DFT results

r2SCAN on HSE06 geometries run on α-Al2O3 (R-3c), La on Al's site next to La on Al's site, charge -1, spin 1/2, about C1 symmetry, nucleus: Al with 6 O at 1.79 to 2.08 Å, 2.98 Å from the atom with the most spin (remark: the isotropic part lacks core polarization) finished: isotropic hyperfine parameter a for ²⁷Al = 26.1 MHz, b(²⁷Al) = (A∥ − A_iso)/2 = 3.25 MHz
HSE06 run on wurtzite aluminum nitride (P63mc), oxygen–carbon defect pair (O_N–C_N), charge +1, spin 1/2, about C1 symmetry, nucleus: Al with 3 N at 1.88 to 1.90 Å and 1 C at 1.95 Å, 1.95 Å from the atom with the most spin (remark: the isotropic part lacks core polarization) finished: isotropic hyperfine parameter a for ²⁷Al = -23.6 MHz, b(²⁷Al) = (A∥ − A_iso)/2 = 1.66 MHz